First-principles data

With HSE06, we obtain for ellisite (Tl3AsS3) (R3m) a theoretical band gap of 1.5 eV.